Simulation summary

r²SCAN gives Mn₂CoGa [R-3m] a volume of 12.8 Å3/atom. r²SCAN gives SrZrBi [I4/mmm] (no spin) a volume of 31.0 Å3/atom. r²SCAN+rVV10 predicts that AgSbSe2 [R-3m] has a volume of 23.4 Å3/atom. r²SCAN gives K₃Mn₂Sn₂ [P6/mmm] a volume of 51.5 Å3/atom. r²SCAN gives WOCl3 [P42/mnm] a volume of 23.5 Å3/atom. GGA-PBE gives Nb₂SnB₂ [P-6m2] a volume of 13.7 Å3/atom. GGA-PBE gives CeZrTaO6 [Cm] a volume of 15.0 Å3/atom. r²SCAN+U gives Ba12Cr10B2O31 [C2] a volume of 14.3 Å3/atom. r²SCAN+rVV10 gives RbNiO₂ [Cmcm] a volume of 18.8 Å3/atom. r²SCAN predicts that EuTaO3 [Pm-3m] has a volume of 13.1 Å3/atom. r²SCAN gives WReB₂ [I4₁md] a volume of 10.2 Å3/atom. r²SCAN+rVV10 predicts that RhPSe [P2₁3] has a volume of 16.3 Å3/atom. r²SCAN predicts that Gd2TiPt5Se [I4/mmm] has a volume of 18.9 Å3/atom. r²SCAN+D4 gives SiH₂Br₂ [Aea2] a volume of 24.8 Å3/atom. r²SCANh gives SrZnOS [I2₁2₁2₁] a volume of 18.9 Å3/atom. r²SCAN predicts that Sr₂BeMnN₄ [Cmc2₁] has a volume of 13.2 Å3/atom.